Calculated properties

Formula, Symmetry, Method, Remark, Energy difference ΔE with respect to the P2/c ordered configuration [meV per atom]
InNbO4, P-1, HISS, doubtful: it includes the strain energy of another functional's geometry, 78.74
O4 W1 Zn1, P1, HSE06, -, 106.0
InTaO4, Pnc2, WC, doubtful: it includes the strain energy of another functional's geometry, 28.12
Sn3GeTe4, Cmmm, PET-OMat-S (machine-learned potential), -, 2.565